* InRu<sub>2</sub>Y<sub>2</sub> [P4/mbm, #127]: linear response in PBEsol total EPC strength 0.74
* Pd<sub>2</sub>SbI<sub>2</sub> [R3m, #160]: linear response in PBEsol total EPC strength 0.38